Simulation summary

TiAl3 (P4/mmm); PBEsol+SOC; density of states within about 0.2 eV of the Fermi energy 0.770 states/eV per atom
Au1 Ge1 La1 (P6_3mc, no. 186), +1.5% biaxial strain parallel to (0001); r²SCAN (remark: doubtful); density of states within about 0.2 eV of the Fermi energy 0.115 states/eV per atom
Al1 Co2 Nb1 (P4/mmm, no. 123); PBE; density of states within about 0.2 eV of the Fermi energy 0.756 states/eV per atom; avg. Fermi velocity v_F 3.712 10⁵ m/s
Hf2Ge (I4/mcm), +1.2% biaxial strain in the (001) plane; PBE (remark: doubtful: the k-mesh, or the interpolation on it, may be too coarse); density of states within about 0.2 eV of the Fermi energy 0.322 states/eV per atom